First-principles data

According to r2SCAN meta-GGA, an O atom (bonded to 1 Ga and 2 Zn; 3.97 Å from the defect) at interstitial H (charge +1; as a hydroxyl; nearest metals Ga at 2.4 Å, Zn at 2.6 Å, Ga at 3.2 Å, In at 3.2 Å and Ga at 3.4 Å) in a-InGaZnO₄ (low density, 4.75 g/cc) (remark: not checked against measurements; a learned potential made the glass; includes a lasting rearrangement of the glass; without the cell's charged background, about 0.2 eV higher per unit of positive charge; with the core hole its sign may differ) has an initial-state O 1s core-level shift (CLS) from the mean O binding energy in the defect-free film of -0.27 eV and an initial-state O 1s core-level shift (CLS) from the same atom's binding energy in the pristine structure of 0.10 eV.